First-principles data

NbCo3Ni3Al [Amm2]
functional: AM05
DOS within ~0.4 eV of E_F: 1.026 states/eV per atom
spin polarization around the Fermi energy: -36.48 %
largest single-site spin moment (m_max): 0.956 Bohr magnetons

A15 PtNb3, W(Pt), 1 in 8
functional: rev-vdW-DF2
DOS within ~0.4 eV of E_F: 0.996 states/eV per atom

monoclinic Cu2Ba3Si4 [No. 12], neutral Si(i), 27-atom cell
functional: MS1
DOS within ~0.4 eV of E_F: 0.383 states/eV per atom

orthorhombic MoWTi2S8 [No. 25], neutral Mo(Ti) (site 1 of 2), 24-atom cell
functional: r2SCAN-L
DOS within ~0.4 eV of E_F: 0.505 states/eV per atom

LaYBiTe [R3m], neutral Bi-on-Y antisite, 52-atom cell
functional: HSE12s
DOS within ~0.4 eV of E_F: 0.364 states/eV per atom

cubic NiFe3 [No. 223]
functional: r2SCAN
DOS within ~0.4 eV of E_F: 0.586 states/eV per atom
spin polarization around the Fermi energy: -56.94 %
largest single-site spin moment (m_max): 2.840 Bohr magnetons

SrRh2P2 [I4/mmm], As substituting for P, 1 in 10
functional: v2-sregTM
DOS within ~0.4 eV of E_F: 0.652 states/eV per atom

Zr2Ni2GeSb [Fdd2], Ta substituting for Zr, 1 in 8
functional: r2SCAN+rVV10+SOC
DOS within ~0.4 eV of E_F: 0.446 states/eV per atom

cubic AlNi4Nb [No. 216]
functional: r2SCAN
DOS within ~0.4 eV of E_F: 0.862 states/eV per atom

monoclinic Y4SiPSe2 [No. 10]
functional: TM
DOS within ~0.4 eV of E_F: 0.247 states/eV per atom

orthorhombic GaIr3Y2Si4 [No. 21], Al(Si) (site 3 of 3), 1 in 12
functional: r2SCAN+rVV10
DOS within ~0.4 eV of E_F: 0.438 states/eV per atom

cubic InCo3N [No. 221], Cd(In), 1 in 7
functional: r2SCAN
DOS within ~0.4 eV of E_F: 0.409 states/eV per atom
spin polarization around the Fermi energy: -52.87 %
M_tot per cell: 23.63 Bohr magnetons
largest single-site spin moment (m_max): 1.166 Bohr magnetons

NbCo2Cu [Fm-3m], Ag substituting for Cu, 1 in 8
functional: PBEsol
DOS within ~0.4 eV of E_F: 0.617 states/eV per atom

WAs2 [C2/m], Br substituting for As (6-fold site), 12.5% Br
functional: r2SCAN
DOS within ~0.4 eV of E_F: 0.418 states/eV per atom

orthorhombic BiHf9Si5 [No. 65], close pair
functional: PBEsol
DOS within ~0.4 eV of E_F: 0.615 states/eV per atom
pairwise interaction energy ΔE_int (positive = repulsive): 0.100 eV

tetragonal Al2Co3Si [No. 123], Ga(Al), 1 in 8
functional: r2SCAN
DOS within ~0.4 eV of E_F: 0.320 states/eV per atom
spin polarization around the Fermi energy: 49.42 %
M_tot per cell: 5.876 Bohr magnetons
largest single-site spin moment (m_max): 0.691 Bohr magnetons